When a dilute Mo solute in AlB2-type MgB2 in P6/mmm is calculated with DFT-r2SCAN (remark: it replaces Mg; with a chemical potential of -0.22 eV for the replaced atom), the heat of solution from its element is -1.29 eV.
We ran r²SCAN+U on the (110) surface of CoGa2F9 in C2/m, no. 12 (outermost layer half a layer of F, subsurface CoF and, on the other side, outermost layer half a layer of F, subsurface GaF) and found that its mean surface energy is 0.66 J/m², its filled surface states above valence top is 0.71 eV and its mean tensile surface stress averaged over directions is 0.7 N/m.
We ran r²SCAN with HSE06 band edges on the V_In defect in beta-diindium trisulfide (site 8e, (x, y, z) = (0, 0.25, 0.2), μ limit with the lowest defect E_form) and found that its formation energy with Fermi level in mid gap is 1.74 eV.
When a random alloy of Ni0.5Mg0.5TiO3 in R-3 is calculated with r²SCAN+U, the mean sizes of spin moments in atomic spheres (Ni) is 1.69 μB.
When the (11-23) surface of LaIr3Si7 in R-3c (ending in Si over Si and 2 Si) is calculated with DFT-r2SCAN, the work function is 4.47 eV.
We ran r²SCAN+rVV10 on the (110) surface of ordered AgGaTe0.5Se1.5 in C2, no. 5 (outermost layer Se, subsurface Ga, from the bulk band edges) and found that its ionization potential is 5.68 eV.
We ran r²SCAN+rVV10 on SrCaN in P21/m and found that its layer thickness between outermost nuclei is 2.87 Å, its layer spacing in the crystal is 6.74 Å and its shortest contact between layers is 4.47 Å.
When F on O's site next to Ge on Al's site in alpha-Al2O3 in R-3c is calculated with PBE0 (remark: some electrons of F_O–Ge_Al(-4) may be the host's own; some electrons of Ge_Al(-3) may be the host's own), the binding energy (positive if they attract) (F_O(-1) + Ge_Al(-3) → F_O–Ge_Al(-4)) is 2.51 eV.
When Bi-site Ce in Bi4O11V2 in Cm, No. 8 (Wyckoff 4b, (x, y, z) = (0, 0.16, 0)) is calculated with r²SCAN with HSE06 band edges (remark: The perfect crystal gains by a distortion that a defect or a carrier set off in another calculation, so it is probably unstable at 0 K, and these numbers are for the undistorted form), the zero phonon line (hole capture at charge 0) is 2.05 eV, the relaxation energy (hole capture at charge 0) is 0.71 eV, the mean phonon energy (hole capture at charge 0) is 57 meV, the classical barrier to nonradiative capture (hole capture at charge 0) is 0.63 eV, the emission peak if radiative (hole capture at charge 0) is 1.34 eV and the emission width at 300 K (hole capture at charge 0) is 0.53 eV.
We ran DFT-r2SCAN on the (110) surface of Cr2As in P4/nmm, no. 129 (outermost layer half a layer of Cr, subsurface CrAs) and found that its surface energy is 1.11 J/m2.
We ran DFT-r2SCAN on a substitutionally disordered alloy of Ni2Hf0.5Ta0.5Al in Fm-3m, no. 225 and found that its mixing energy is -6.4 meV/atom, its interaction parameter is -0.102 eV per shared site, its density is 10.01 g/cm³ and its volume above Vegard's law is 0.1 %.
When interstitial Ta in monoclinic ZrO2 in P21/c is calculated with DFT-HSE06 (remark: further charges may be stable), the emission width at 300 K (electron capture at charge +5) is 0.68 eV.